Simulation summary

| formula | case | theory | length of each of the 2 shortest P–N contacts, counting neighbors of P and of its unrelaxed position [Å] | spring constant for stretching between phosphorus and each of the 2 closest nitrogen atoms adjacent to it or to its initial position [eV/Å²] | d(P–N) for the 3rd closest N neighboring P or its starting site [Å] | radial force constant for the 3rd shortest P–N contact (counting N atoms neighbouring P or its unrelaxed site) [eV/Å²] | P–N distance (4th nearest N among the neighbors of P and of its original site) [Å] | P–N bond-stretching force constant (4th closest N atom among the neighbours of P and of its original site) [eV/Å²] |
|---|---|---|---|---|---|---|---|---|
| aluminum nitride (AlN) | P replacing Al, q = -2, P displaced from the lattice site after relaxation | r²SCAN | 1.84 | 8.8 | 2.64 | 1.6 | 2.86 | 2.4 |